According to DFT (PBEsol), a rutile-type TiO₂–ZrO₂ superlattice with (100) interfaces (5 and 1 cation planes in turn, stress-free, space group P2, the ideal rutile cell's axes) (remark: the same calculation in r2SCAN+rVV10 missed its lab check; the rutile cell can't hold a distortion that may lower it; functionals disagree on how polar it is; the cell is polar, so this may be a frozen ferroelectric's response; undoped rutile TiO2 comes out much too soft) has an ω_soft (E ∥ a) of 140 cm⁻¹, a soft-mode frequency ω_s in the b direction of 140 cm⁻¹, a soft-mode frequency along the c axis of 107 cm⁻¹, a relative weight of the soft mode in the phonon part of the permittivity (E ∥ a) of 0.23, a soft-mode share of the b-axis lattice permittivity of 0.39 and a soft-mode fraction of the ionic dielectric constant along c of 0.13. According to ωB97X-D3(BJ), gaseous MoO2EtCl (name: chloro(ethyl)dioxomolybdenum) has a stockholder (Hirshfeld) charge on Mo of 0.89 e, a Hirshfeld charge on each O atom of -0.33 e, a Hirshfeld charge of the ethyl ligand of -0.06 e and a stockholder (Hirshfeld) charge on Cl of -0.18 e. At the HSE06 ΔSCF on r2SCAN+rVV10 geometries level, a surface Ga atom (bonded to 5 O; 4.4 Å below the adsorbate-free surface's top heavy atom) beside intact adsorbed AlMe2Cl on amorphous InGaZnO4 with 6.9 OH per nm² (coverage 0.86 per nm²) (remark: its lab check passed, but had no case like this; one small patch, and a learned potential made the glass; the surface is metastable, as it has a lower form; a bond of the surface opens) shows a XPS chemical shift of Ga 2p3/2 from the substrate component of 0.33 eV. According to r2SCAN+rVV10, gallium- and tungsten-doped TiO₂ anatase (2 Ga and 1 W in place of titanium in 16 formula units) (lowest arrangement found, stress-free, space group P-4m2) (remark: not checked against measurements) has an effective coordination number of Ga of 6, a Δr_max(Ga) from the ideal site of 0.03 angstrom, a mean W–X distance (X = bonded atom) of 1.905 angstrom, a shortest bond distance involving tungsten of 1.883 angstrom, an effective coordination number of W of 5.9 and a Δr_max(W) from the ideal site of 0.00 angstrom. According to r2SCAN+rVV10, the clean (110) surface of platinum (0.87 nm² cell) (remark: its electronic state is in doubt; r2SCAN+rVV10's magnetism here may be an artefact) has a work function of 5.34 eV. At the DFT (PBEsol) level, carbon impurity at the CSL Σ3 (112)[11̄0] symmetric tilt boundary in face-centred cubic rhodium (one solute atom per 0.71 nm²) (remark: the same calculation in r2SCAN missed its lab check) shows a segregation energy at the most stable site, relative to an interstitial site in bulk Rh (negative = favorable segregation) of -0.55 eV. According to DFT-LDA, wurtzite-structure AlN with an overall cation-site B fraction of 16.7% and the dopants filling adjacent cation layers along c in turn (stress-free, Al40B8N48 cell, lowest unconstrained path found for polarization reversal in 48 formula units) (remark: not checked against measurements) has a polarization switching barrier of 82.3 meV per formula unit. According to transition-state theory on optB88-vdW//r2SCAN+rVV10, the reaction MoCl5 → MoCl4* + Cl* at a full inhibitor layer of acetylacetone (enol) (bound by Hacac → C5H7O2* + ½ H2; 2.7 per nm²) on clean cobalt (0001) surface (1.47 nm² cell, gas at 10 Pa) (remark: not checked against measurements; each molecule is taken to wait as the bound ion; from a constrained structure, not a true saddle; the adsorbed precursor is ionized, so this holds only at about one per cell; the top may be a constrained point on the way into the layer; with estimated vibrations) has an Arrhenius E_a of the reaction from the adsorbed state at 400 °C of 0.75 eV, a lg(k/s⁻¹) for the reaction starting from the adsorbed state, 400 °C of 6.5 and a log10 of forward reaction events per site per second at 400 °C, disregarding the reverse reaction of 4.1. At the TASK on r2SCAN geometries level, Mo-substituted SnO₂ (P42/mnm, 2.08% of the Sn sublattice, dopant concentration 5.7×10²⁰ cm⁻³) (periodic array of neutral dopants, at the undoped r2SCAN lattice, no spin-orbit coupling) (remark: not checked against measurements) shows a calculated mean energy of the second-lowest majority-spin Mo d level in the gap (above the valence band edge) of 2.53 eV, a calculated bottom of the second-lowest majority-spin Mo d level in the gap (above the valence band edge) of 2.53 eV, a calculated top of the second-lowest majority-spin Mo d level in the gap (above the valence band edge) of 2.54 eV, a filling of the second-lowest majority-spin Mo d level in the gap of 99 % and a share on Mo of the second-lowest majority-spin Mo d level in the gap of 72 %. According to PBE0-D3(BJ)/SMD//B3LYP-D4, the aqueous cleavage of the Ge-Ge bond of Ge(GeH3)(OH)2-GeH3 (a cluster model of germanium) by HF with acetic acid (3 further explicit waters, etchant at 1 mol/L, its parts already together, associative path) (remark: this method missed its lab check; the change with temperature is unreliable; ωB97M-V's barriers for Ge and SiGe are far above those from measured etch rates) has a log10 of the reaction rate per bond in 1/s from the Eyring equation at 80 °C with the preassociated etchant complex at 1 M of -7.7. According to transition-state theory on r2SCAN+rVV10, (cyclopentadienyl)tris(dimethylamido)hafnium adsorbed on a full inhibitor layer of N,N-dimethylaniline (bound by PhNMe2 → C8H10N* + ½ H2; 2.0 per nm²), less one molecule per cell, on clean tungsten (110) surface (1.48 nm² cell, gas at 10 Pa) (remark: not checked against measurements; with estimated vibrations) has a log10 of the equilibrium fractional coverage by the intact molecule at 250 °C, ignoring reactions of 0.0. At the r2SCAN on r2SCAN+rVV10 geometries level, reacted PH3 (split into HP (on Ir and O), OH (with O from the slab, with no bond to the surface) and H (on Ir)) on Ir(111), with a quarter layer of O in fcc hollows (2×2) (coverage 0.98 per nm²) (remark: other products may be lower) shows a Φ (with adsorbate) of 5.42 eV. At the DFT (PBEsol) level, Lu-substituted wurtzite GaN (41.7% cation-site substitution) (stress-free, one quasi-random Ga28Lu20N48 cell, single domain) (remark: not checked against measurements) shows an e33 of 1.82 C/m2, an e31 of -0.55 C/m2, an e15 of -0.26 C/m2 and an e31,f of -1.69 C/m2. According to r2SCAN+rVV10, octafluorocyclobutane adsorbed on Si(100)-(2×1), with one F on each dimer atom (coverage 0.85 per nm², intact) has an E_def(surface) of 0.03 eV, a ΔE_def of the adsorbate of 0.02 eV, an interaction energy between the deformed adsorbate and the deformed surface of -0.46 eV and a non-local dispersion part of the adsorption energy of -0.31 eV. According to RPBE, a single W adatom on Ta(110) (remark: the same calculation in r2SCAN+rVV10 missed its lab check on metal adatoms) has an adsorption energy relative to the free atom (negative = bound) of -6.113 eV. At the HSE06 on r2SCAN geometries level, the O atom (of those within 4 Å) whose 1s level changes most at an O vacancy (charge 0) in amorphous oxide with a metal composition of In:Ga:Zn = 1:3:2 (remark: such values missed their lab check; a learned potential made the glass) shows a site-averaged magnitude of C_Q for ¹⁷O coordinated to 1 In and 2 Ga (3 sites) of 6.07 MHz and a size of the quadrupole coupling C_Q of ¹⁷O (mean over the 3 sites where it's bonded to 1 In, 2 Ga and 1 Zn) of 2.59 MHz. According to RPBE//rev-vdW-DF2, the decomposition of surface-bound AlHCl to surface-bound AlH and chlorine adatom on Ru(0001) (remark: this method puts whole depositions too far uphill) has a reaction energy at infinite separation of the adsorbed species of 0.71 eV. At the transition-state theory on ωB97M-V//r2SCAN+rVV10 level, the reaction O-H* + HfCl4 → O-HfCl3* + HCl on amorphous Al₂O₃ with 7.2 OH/nm² (1.11 nm² cell, gas at 10 Pa) (remark: r2SCAN+rVV10 missed its lab check on sticking probabilities; one patch of a glass that a learned potential made; other bonds change too; the saddle may be that of another motion; the slab has a lower form) shows a log10 of the reverse rate constant in s⁻¹ at 250 °C of 12.7 and a log10 of the reactive uptake coefficient at 250 °C of 0.0. According to scalar-relativistic CCSD(T), a pair of neutral N and Ir atoms in vacuum (lowest electronic state found, head-on collision, by centre-of-mass energy) (remark: not checked against measurements) has a minimum interatomic separation R_min in a collision at 300 eV of 0.666 angstrom, a minimum interatomic separation R_min in a collision at 1000 eV of 0.4666 angstrom and a minimum interatomic separation R_min in a collision at 3000 eV of 0.3147 angstrom. According to r2SCAN+rVV10//rev-vdW-DF2, MoO₂I₂(ads) on Mo₅Si₃(110) with Si termination (remark: the same calculation in rev-vdW-DF2 missed its lab check) has a ΔE_ads (negative for stable adsorption) of -3.74 eV and a formation energy referenced to solid Mo and gas-phase HI, H₂O and H₂ of -4.15 eV. According to HSE06-D3(BJ)//r2SCAN+rVV10, the reaction In* + 3 F* + 2 Hacac(g) → In vacancy + InF(acac)2(g) + 2 HF(g) at a top In atom (originally bonded to 6 F) on (011̄2) surface of InF₃ (1.17 nm² cell) (remark: r2SCAN+rVV10 missed its lab check on which materials etch) has an overall reaction energy, normalised to the number of atoms removed of 3.56 eV. According to LAK on r2SCAN geometries, an O atom (bonded to 1 Ga and 3 Zn; 2.88 Å from the defect) at an O vacancy holding one H (charge +1; as H on metal; the missing O was bonded to 2 Ga and 1 Zn; nearest metals Ga at 1.8 Å, Zn at 1.9 Å, Zn at 2.5 Å, Ga at 3.2 Å and Zn at 3.6 Å) in amorphous Ga-Zn oxide (Ga:Zn = 1:2) (remark: such values missed their lab check; a learned potential made the glass; includes a lasting rearrangement of the glass) has an oxygen-17 quadrupolar coupling C_Q of 3.33 MHz. According to DFT-LDA, the perovskite phase of CaHfO₃ ((001) film at 0% biaxial strain, space group P21/m) (remark: not checked against measurements; functionals give different space groups) has a total-energy difference (strained minus stress-free cell) of 0.2 meV per formula unit and a ½(σ_11 + σ_22) in the film plane (positive when tensile) of 0.1 GPa. According to PBEsol on r2SCAN geometries, Au diffusion by exchange with a vacancy in molybdenum silicide (MoSi₂) [I4/mmm] (on Si's site, paired with a vacancy of Si, rich limits set by the pure elements or spontaneous vacancies, ignoring other compounds) (remark: the same calculation in r2SCAN missed its lab check; may not be converged with the cell's size; diffusion in real samples may be far faster) has a Mo-rich activation energy for diffusion via equilibrium vacancies of 2.57 eV and a Si-rich activation energy for diffusion via equilibrium vacancies of 3.47 eV.